DFT results

a-SiO$_2$ with a surface OH coverage of 4.1 per nm², pentakis(dimethylamido)tantalum adsorbed on a full inhibitor layer of (dimethylamino)trimethylsilane (bound by SiMe3(NMe2) + H* → SiC3H9* + C2H7N; 2.8 per nm²), at a gas pressure of 10 Pa, in a 1.45 nm² simulation cell
functional: transition-state theory on r²SCAN+rVV10
remark: not checked against measurements; one patch of a glass that a learned potential made; the slab has a lower form; with estimated vibrations
log10(equilibrium coverage) of the molecularly adsorbed species at 250 °C, as a fraction of sites and with reactions neglected: -10.3